DFT results

tetragonal scandium gallium yttrium nitride ScGaY₂N₄ in P4̄2m by DFT (PBEsol) → theoretical direct band gap 0.510 eV
MgSiO3 in C2/m, +2.25% uniaxial strain along [010] by rigid-ion Morse (force field) → lowest zone-center optical phonon frequency (negative if imaginary) 157.1 1/cm